Calculated properties

monoclinic P21/c HfO$_2$ co-doped with Ba (3.12%) and Nb (6.25%) on the cation sublattice, zero external stress, random alloy modelled by one Hf$_{29}$Nb$_2$BaO$_{64}$ SQS
functional: PBEsol
remark: not checked against measurements
calculated band gap (counting any defect levels): 2.76 eV

Mg:ZrO$_2$ in the antipolar Pbca phase, 3.12 cation% Mg, with compensating V_O on 1.56% of O sites, film constrained in plane to the (111) net of the polar phase, biaxially strained by +2%, own lowest-energy orientation, alloy modeled by one Zr$_{31}$MgO$_{63}$ SQS
functional: HSE06 on r2SCAN+rVV10 geometries
remark: not checked against measurements
calculated band gap (counting any defect levels): 5.13 eV

Pca2₁ ZrO$_2$ with an uncompensated oxygen-vacancy concentration of 1.56% of the O sublattice, (111)-oriented film, +2% biaxial strain, Zr$_{32}$O$_{63}$ supercell
functional: HSE06 on r2SCAN+rVV10 geometries
remark: not checked against measurements
calculated band gap (counting any defect levels): 2.20 eV

bilayer of MoSSe (S-Mo-Se from the bottom) in AbA BaB stacking, sites labeled bottom to top, uppercase for anions and lowercase for cations
functional: LDA
remark: not checked against measurements
calculated band gap: 0.89 eV

m-phase HfO$_2$ (P21/c), P dopant at 12.5% of cation sites, compensating cation vacancies at 3.12% of cation sites, zero external stress, random alloy modelled by one Hf$_{27}$P$_4$O$_{64}$ SQS
functional: HSE06 on r2SCAN+rVV10 geometries
remark: not checked against measurements
calculated band gap (counting any defect levels): 5.52 eV

B-substituted wurtzite GaN (16.7% cation-site substitution), film orientation (0001), biaxial strain -2%, one Ga$_{40}$B$_8$N$_{48}$ SQS, switching path: uniform, via layered hexagonal
functional: HSE06 on r2SCAN+rVV10 geometries
calculated band gap (at the transition state): 3.35 eV

wurtzite AlN with In on 16.7% of the cation sites, (0001) film at -1% biaxial strain, one quasi-random Al40In8N48 cell
functional: PBEsol
remark: the same calculation in HSE06 missed its lab check
calculated band gap (counting any defect levels): 2.88 eV

monoclinic P21/c ZrO$_2$ co-doped with La (3.12%) and Ta (3.12%) on the cation sublattice, zero external stress, random alloy modelled by one Zr$_{30}$LaTaO$_{64}$ SQS
functional: HSE06 on r2SCAN+rVV10 geometries
remark: not checked against measurements
calculated band gap (counting any defect levels): 5.15 eV

a parallel bilayer of HfS2 on ZrS2 in AbC AbC stacking, sites lettered from the bottom, anions in capitals, strained to a common lattice
functional: optB86b-vdW
remark: not checked against measurements
calculated band gap: 1.01 eV

tetragonal (P42/nmc) phase of HfO$_2$ doped with Sb on 18.8% of cation sites, with 4.69% of the O sites vacant for charge compensation, zero external stress, random alloy modelled by one Hf$_{26}$Sb$_6$O$_{61}$ SQS
functional: HSE06 on r2SCAN+rVV10 geometries
remark: not checked against measurements; the tetragonal cell is distorted, and is tetragonal only on average
calculated band gap (counting any defect levels): 4.30 eV

antiparallel HfS$_2$ homobilayer with the stacking sequence AbC AcB, biaxial strain ε = -4%, site order: bottom to top, uppercase = anion
functional: rev-vdW-DF2 with spin-orbit coupling
remark: not checked against measurements
calculated band gap: 0.45 eV

P42/nmc-phase Hf$_{0.5}$Zr$_{0.5}$O$_2$ with 6.25% Ge cation substitution and uncompensated vacancies on 3.12% of the O sites, zero external stress, random alloy modelled by one Hf$_{15}$Zr$_{15}$Ge$_2$O$_{62}$ SQS
functional: HSE06 on r2SCAN+rVV10 geometries
remark: not checked against measurements
calculated band gap (counting any defect levels): 3.98 eV

4-formula-unit SrTiO$_3$ perovskite supercell with 1 La substituted for Sr and 1 Al for Ti, most stable configuration found, (001)-oriented film, +2% in-plane biaxial strain, P1 symmetry
functional: HSE06 on r2SCAN+rVV10 geometries
remark: not checked against measurements; for one orientation of the dopants
calculated band gap: 3.52 eV

Ce-substituted Pca2₁ Hf$_{0.5}$Zr$_{0.5}$O$_2$, 25% of cation sites, fully relaxed, one Hf$_{12}$Zr$_{12}$Ce$_8$O$_{64}$ SQS, uniform shift-across (SA) switching path through Pbcm, O passing through the cation planes
functional: HSE06 on r2SCAN+rVV10 geometries
calculated band gap (at the transition state): 3.59 eV

tetragonal (P42/nmc) phase of ZrO$_2$ doped with Pb on 6.25% of cation sites, with 3.12% of the O sites vacant for charge compensation, zero external stress, random alloy modelled by one Zr$_{30}$Pb$_2$O$_{62}$ SQS
functional: PBEsol
remark: not checked against measurements
calculated band gap (counting any defect levels): 3.49 eV

tetragonal (P42/nmc) HfO$_2$:Y,F with Y at a cation-site fraction of 12.5% and F at an anion-site fraction of 6.25%, zero external stress, random alloy modelled by one Hf$_{28}$Y$_4$O$_{60}$F$_4$ SQS
functional: HSE06 on r2SCAN+rVV10 geometries
remark: not checked against measurements; the tetragonal cell is distorted, and is tetragonal only on average
calculated band gap (counting any defect levels): 6.19 eV

tetragonal (P42/nmc) phase of HfO$_2$ doped with Gd on 12.5% of cation sites, with 3.12% of the O sites vacant for charge compensation, film constrained in plane to the (001) net of the polar phase, biaxially strained by +2%, own lowest-energy orientation, alloy modeled by one Hf$_{28}$Gd$_4$O$_{62}$ SQS
functional: HSE06 on r2SCAN+rVV10 geometries
remark: not checked against measurements; the tetragonal cell is distorted, and is tetragonal only on average; 4f levels left out
calculated band gap (counting any defect levels): 5.84 eV

perovskite SrTiO3 with 7 Ca for Sr in 8 formula units, one quasi-random cell, stress-free, space group Pm
functional: HSE06 on r2SCAN+rVV10 geometries
remark: not checked against measurements
calculated band gap: 3.94 eV

layered hexagonal (held flat) AlN with Y on 8.33% of the cation sites, with the dopants filling whole columns along c, stress-free, Al44Y4N48 cell
functional: HSE06 on r2SCAN+rVV10 geometries
remark: this method missed its lab check
calculated band gap (counting any defect levels): 3.92 eV

(Mg, Ta) co-doped layered hexagonal AlN with 4.17% Mg and 2.08% Ta on the cation sites, layers held flat, zero external stress, random alloy modelled by one Al$_{45}$Mg$_2$TaN$_{48}$ SQS
functional: LDA
remark: the same calculation in HSE06 missed its lab check
calculated band gap (counting any defect levels): 2.10 eV

ZB GaN containing 25% strontium and 25% tin (cation basis), zero external stress, random alloy modelled by one Ga$_{24}$Sr$_{12}$Sn$_{12}$N$_{48}$ SQS
functional: HSE06 on r2SCAN+rVV10 geometries
remark: this method missed its lab check; a structure has almost no gap, so the k-mesh may be too coarse
calculated band gap (counting any defect levels): 0.72 eV

tetragonal (P42/nmc) phase of HfO$_2$ doped with Al on 12.5% of cation sites, with 3.12% of the O sites vacant for charge compensation, zero external stress, random alloy modelled by one Hf$_{28}$Al$_4$O$_{62}$ SQS
functional: r2SCAN+rVV10
remark: not checked against measurements; the tetragonal cell is distorted, and is tetragonal only on average
calculated band gap (counting any defect levels): 4.69 eV

tin-alloyed rutile TiO$_2$ containing 1 Sn in place of Ti per 8 formula units, (110) film coherently strained to IrO$_2$, space group P1
functional: HSE06 on r2SCAN+rVV10 geometries
remark: not checked against measurements
calculated band gap: 3.66 eV

Pbca Hf$_{0.5}$Zr$_{0.5}$O$_2$ doped with 6.25% Ge on the cation sublattice plus 1.56% uncompensated vacancies on the O sublattice, zero external stress, random alloy modelled by one Hf$_{15}$Zr$_{15}$Ge$_2$O$_{63}$ SQS
functional: r2SCAN
remark: not checked against measurements
calculated band gap (counting any defect levels): 3.16 eV

polar orthorhombic (space group No. 29) HfO$_2$ co-substituted with La (6.25% of cation sites) and Al (6.25% of cation sites) plus compensating O-site vacancies (3.12% of O sites), zero external stress, random alloy modelled by one Hf$_{28}$La$_2$Al$_2$O$_{62}$ SQS
functional: HSE06 on r2SCAN+rVV10 geometries
remark: not checked against measurements; the polar phase is strongly distorted
calculated band gap (counting any defect levels): 5.27 eV

antipolar orthorhombic (Pbca) ZrO2, clamped to the polar phase's (111) plane at -1% biaxial strain, in its own lowest orientation
functional: r2SCAN+rVV10
remark: not checked against measurements
calculated band gap: 4.38 eV

lithium- and aluminum-codoped wurtzite ZnO, with 16.7% and 16.7% of cation sites occupied, respectively, zero external stress, random alloy modelled by one Zn$_{32}$Li$_8$Al$_8$O$_{48}$ SQS
functional: HSE06
remark: this method missed its lab check
calculated band gap (counting any defect levels): 2.63 eV

Ga-doped m-Hf$_{0.5}$Zr$_{0.5}$O$_2$ (P21/c), 6.25 cat% Ga, with 1.56% compensating O vacancies, film constrained in plane to the (001) net of the polar phase, biaxially strained by +2%, own lowest-energy orientation, alloy modeled by one Hf$_{15}$Zr$_{15}$Ga$_2$O$_{63}$ SQS
functional: LDA
remark: not checked against measurements
calculated band gap (counting any defect levels): 3.67 eV

perovskite SrTiO$_3$/LaAlO$_3$ (001) superlattice, (m, n) = (1, 1) cation layers, stress σ = 0, space group P4bm
functional: HSE06 on r2SCAN+rVV10 geometries
remark: not checked against measurements
calculated band gap: 3.45 eV

Pca2₁ ZrO$_2$ with 12.5% Y on cation sites, compensated by vacancies on 3.12% of O sites, (001) film, biaxial strain ε = +2%, one quasi-random cation arrangement in a Zr$_{28}$Y$_4$O$_{62}$ cell
functional: HSE06 on r2SCAN+rVV10 geometries
remark: not checked against measurements; a more distorted form of the stress-free polar phase is lower
calculated band gap (counting any defect levels): 4.92 eV

antipolar Pbca-Hf$_{0.5}$Zr$_{0.5}$O$_2$ with 6.25% of the host cations replaced by germanium, film constrained in plane to the (001) net of the polar phase, biaxially strained by -3%, own lowest-energy orientation, alloy modeled by one Hf$_{15}$Zr$_{15}$Ge$_2$O$_{64}$ SQS
functional: r2SCAN+rVV10
remark: not checked against measurements
calculated band gap (counting any defect levels): 3.94 eV

polar orthorhombic (space group No. 29) HfO$_2$ co-substituted with Al (12.5% of cation sites) and Ce (6.25% of cation sites) plus compensating O-site vacancies (3.12% of O sites), fully relaxed, one Hf$_{26}$Al$_4$Ce$_2$O$_{62}$ SQS, uniform shift-across (SA) switching path through Pbcm, O passing through the cation planes
functional: HSE06 on r2SCAN+rVV10 geometries
calculated band gap (at the transition state): 2.99 eV